Computed values

When a surface Hf atom (bonded to 5 O and F, and to F of the adsorbate; 3.2 Å below the adsorbate-free surface's top heavy atom; one of 2 alike) beside reacted XeF2 (split into Xe (with no bond to the surface) and 2 × F (on Hf)) on am-HfO2 with a surface F concentration of 6.7 at./nm² (surface coverage 0.84 nm⁻²) is calculated with r²SCAN ΔSCF on r²SCAN+rVV10 geometries (remark: its lab check passed, but had no case like this; one small patch, and a learned potential made the glass; the surface is metastable, as it has a lower form; its calibration, in a metal, may not carry over; other products may be lower; less sure for a transition metal in a compound), the Hf 4f7/2 binding energy (referenced to the vacuum level of the adsorbate-free surface, calibrated to one measured line) is 22.31 eV.
We ran PBEsol ΔSCF on r²SCAN+rVV10 geometries on a Hf atom (in C8H27HfN4; bonded to 4 N, and to O of the surface) of reacted Hf(NMe2)4 (turned into C8H27HfN4 (with H3 from the slab, on O)) on O/TiN(111) (1 ML in bulk-continuation N sites, 1/3 of the O present as OH) (surface coverage 0.62 nm⁻²) (remark: its lab check passed, but had no case like this; an idealized termination; its calibration, in a metal, may not carry over; other products may be lower; less sure for a transition metal in a compound) and found that its Hf 4f7/2 BE (vs. E_F, one-point calibration to experiment) is 16.70 eV.
When a Hf atom (in C6H17HfN2O; bonded to 2 N and O, and to 2 O of the surface) of the adsorbed product of the step O-Hf(NEtMe)3* + H2O → O-Hf(NEtMe)2(OH)* + HNEtMe (earlier: Hf(NEtMe)4 binds at O-H and loses NEtMe as HNEtMe) on hydroxylated m-ZrO2(-111) slab with 4.5 bridge-bonded OH per nm² of surface (surface coverage 0.75 nm⁻²) is calculated with HSE06 ΔSCF on r²SCAN+rVV10 geometries (remark: its lab check passed, but had no case like this; its calibration, in a metal, may not carry over; the product may have lower forms; less sure for a transition metal in a compound), the Hf 4f7/2 binding energy (referenced to the vacuum level of the adsorbate-free surface, calibrated to one measured line) is 20.30 eV.
When a Hf atom (in C6H18HfN3; bonded to 3 N, and to As of the surface) of the adsorbed product of the step Hf(NMe2)4 → Hf(NMe2)3* + NMe2* on bare InAs(110) (coverage 0.64 per nm²) is calculated with r²SCAN ΔSCF on r²SCAN+rVV10 geometries (remark: its lab check passed, but had no case like this; its calibration, in a metal, may not carry over; the product may have lower forms; less sure for a transition metal in a compound), the Hf 4f7/2 binding energy (referenced to the vacuum level of the adsorbate-free surface, calibrated to one measured line) is 20.19 eV.
When a Hf atom (bonded to 4 O, and to O of the surface) of intact adsorbed Hf(OiPr)4 on amorphous SiO2 surface at a coverage of 4.1 OH per nm² (surface coverage 0.34 nm⁻²) is calculated with HSE06 ΔSCF on r²SCAN+rVV10 geometries (remark: its lab check passed, but had no case like this; one small patch, and a learned potential made the glass; the surface is metastable, as it has a lower form; its calibration, in a metal, may not carry over; at best metastable, as a reacted form is lower; less sure for a transition metal in a compound), the Hf 4f7/2 binding energy (referenced to the vacuum level of the adsorbate-free surface, calibrated to one measured line) is 21.41 eV.
When a Hf atom (bonded to 3 N and 5 C, and to Ge of the surface) of intact adsorbed HfCp(NMe2)3 on clean, dimerized Si0.5Ge0.5(100) with p(2x2) dimer buckling (surface coverage 0.82 nm⁻²) is calculated with PBEsol ΔSCF on r²SCAN+rVV10 geometries (remark: its lab check passed, but had no case like this; one random arrangement of the alloy; partly dissociated, with a bond stretched by over 18%; its calibration, in a metal, may not carry over; at best metastable, as a reacted form is lower; less sure for a transition metal in a compound), the Hf 4f7/2 binding energy (referenced to the vacuum level of the adsorbate-free surface, calibrated to one measured line) is 20.47 eV.
We ran r²SCAN ΔSCF on r²SCAN+rVV10 geometries on a Hf atom (bonded to 3 N and 5 C, and to O of the surface) of intact adsorbed HfCp(NMe2)3 on hexagonal La2O3 with a bare (0001) surface (surface coverage 0.83 nm⁻²) (remark: its lab check passed, but had no case like this; its calibration, in a metal, may not carry over; a little less sure, as it converged slowly; less sure for a transition metal in a compound) and found that its Hf 4f7/2 binding energy (referenced to the vacuum level of the adsorbate-free surface, calibrated to one measured line) is 20.49 eV.